DFT results

Task: estimate the PBEsol+D3(BJ) result for CdNa2Cl4 in C2/m, No. 12.
Answer: theoretical direct band gap 3.919 eV

Task: estimate the r2SCAN meta-GGA result for ordered Ba0.5Ca0.5AgAs in P-3m1, No. 164 (+1.5% uniaxial strain parallel to [11-20]).
Answer: atomic volume 25.0 A^3/atom

Q: What does rVV10 give for Ni2ZnBr6 in P-31m, No. 162 (at the lattice parameters of CdNi2Br6) (remark: doubtful)?
A: The hole effective mass mh* harmonically averaged over directions is 1.095 m0.

Q: What does r2SCAN meta-GGA give for SnPbCdMgTe4 in P2/m, No. 10?
A: The ρ is 6.613 g/cm³, the average nearest-neighbor distance is 3.081 Å, the a-axis lattice constant is 7.657 Å, the b lattice parameter is 4.418 Å, the lattice constant c is 7.664 Å and the β angle of the conventional unit cell is 109.5 degrees.

Task: estimate the HSE06 hybrid DFT result for MnCuRbTe2 in I-4m2, No. 119 (+1.2% uniaxial strain parallel to [001]).
Answer: atomic volume 30.3 A^3/atom

Q: What does HSE06 hybrid DFT give for Sc4Sb2PSe in P4/mmm, No. 123?
A: The atomic volume is 22.4 A^3/atom.

Q: What does SevenNet-l3i5 (machine-learned potential) give for CuCoRhIr in P3m1, No. 156 (remark: without LO-TO splitting)?
A: The maximum zone-center phonon frequency (no LO-TO splitting) is 344 cm^-1.

Task: estimate the DFT-LDA result for C5FeO5 in C2/c, No. 15 (pressure: 2 GPa).
Answer: conduction-band effective mass 4.22 m0

Task: estimate the DFT-LDA result for CoPtSr2Si2 in P-4m2, No. 115 (+1.6% (001) biaxial strain) (remark: doubtful).
Answer: strain-induced change in total energy 4.838 meV atom⁻¹

Q: What does PET-MAD-S 1.6 (machine-learned potential) give for GaLa2Te in P4/mmm, No. 123?
A: The softest optical mode frequency at q = 0 (negative if unstable) is 41.79 cm^-1.

Task: estimate the HSE06 hybrid DFT result for SbNO in Cc, No. 9.
Answer: mean distance between the antimony site and the 4 closest atoms 1.928 Å

Task: estimate the HSE06 hybrid DFT result for rock-salt mercury monoxide (relaxed from I4/mmm).
Answer: theoretical energy gap 0.00 eV
As measured, HgO (montroydite, Pnma) has a band gap of 1.9 eV.

Task: estimate the rVV10 result for CIN in Pmmn, No. 59.
Answer: theoretical energy gap 4.11 eV

Q: What does HSE06 hybrid DFT give for PtNiNb6 in Pm-3, No. 200?
A: The theoretical energy gap is 0.00 eV.

Q: What does DFT (PBEsol) give for Ti3TaP4 in C2, No. 5 (pressure: 12 GPa)?
A: The theoretical energy gap is 0.00 eV.

Task: estimate the RPA@r²SCAN result for fcc elemental tantalum.
Answer: structural energy difference relative to the Pm-3n form 208.1 meV atom⁻¹

Q: What does r²SCAN+D3(BJ) give for TiBr2I2 in Cmmm, No. 65 (sheared by +1.8% between the [001] and [100] axes) (remark: doubtful)?
A: The conduction-band effective mass is 0.59 m0.

Task: estimate the WC result for Y3AlN in Pm-3m.
Answer: density of states within about 0.2 eV of the Fermi energy 0.381 states/eV per atom

Q: What does PET-OMat-S (machine-learned potential) give for PbPd5Re in P4/mmm, No. 123?
A: The softest optical mode frequency at q = 0 (negative if unstable) is 67.91 cm^-1.

Q: What does DFT (PBEsol) give for CoPt2Nb in P4/mmm, No. 123?
A: The Debye temperature from elastic constants is 403.7 K.

Q: What does HSE06 hybrid DFT give for Ba4SrPbN2Bi2 in Cmmm, No. 65?
A: The enthalpy of formation is -0.66 eV atom⁻¹.

Task: estimate the SCAN result for ordered In0.2Ga0.2Al0.6P in R3m, No. 160 ((0001) plane strained biaxially by +3.6%, remaining dimensions unchanged).
Answer: theoretical energy gap 1.36 eV

Task: estimate the PET-MAD-S 1.6 (machine-learned potential) result for TaCsH6 in R-3, No. 148 (remark: doubtful).
Answer: bulk modulus K 8 GPa

Task: estimate the PET-OMat-S (machine-learned potential) result for SnPtS4 in P-4m2 (remark: without LO-TO splitting).
Answer: maximum zone-center phonon frequency (no LO-TO splitting) 342 cm^-1

Task: estimate the r2SCAN meta-GGA result for gamma-Ni3Mo.
Answer: maximum distance from Mo to its first-shell neighbors 2.571 Å

Task: estimate the rMGGAC result for AlAsSiS in P3m1, No. 156 (+0.5% (0001) biaxial strain).
Answer: conduction-band effective mass 0.60 m0

Task: estimate the HSE06+D3 result for C6H10INPbS2 in P-1, No. 2 (remark: doubtful).
Answer: conduction-band effective mass 1.90 m0

Task: estimate the PET-MAD-S 1.6 (machine-learned potential) result for PdTa in P4/nmm, No. 129 (-1.5% (001) biaxial strain).
Answer: strain-induced change in total energy 8.051 meV atom⁻¹ and mean in-plane normal stress in the tension-positive convention -5.282 GPa

Task: estimate the DFT-LDA result for PtNbSe2Te2 in P-3m1, No. 164.
Answer: density of states within about 0.2 eV of the Fermi energy 0.481 states/eV per atom

Q: What does HSEsol give for Sn2PdSr in Cmcm, No. 63?
A: The theoretical energy gap is 0.00 eV.

Task: estimate the DFT (PBEsol) result for ordered InTa0.5Nb0.5O4 in P2, No. 3 ((010) plane strained biaxially by +2.4%, remaining dimensions unchanged).
Answer: average nearest-neighbor distance 1.984 Å, shortest center-to-vertex distance in the Ta coordination polyhedron 1.920 Å and maximum distance from Ta to its first-shell neighbors 2.132 Å

Q: What does LAK give for Sr2Ca2AsBiO in I4mm, No. 107 (at the lattice parameters of Sr2Ca2SbBiO)?
A: The theoretical energy gap is 1.30 eV.